Zn2SiO4 (I-42m) (+1% uniaxial strain along [001], other dimensions held) was studied in hybrid DFT (HSE06), where its theoretical band gap equals 4.6 eV. Experiment gives unstrained Zn2SiO4 (willemite, R-3) a band gap of 5.4 eV.
Within HISS, SrCa4O5 (C2/m) (+0.8% biaxial strain in the (001) plane) is found to have a theoretical band gap of 6.0 eV.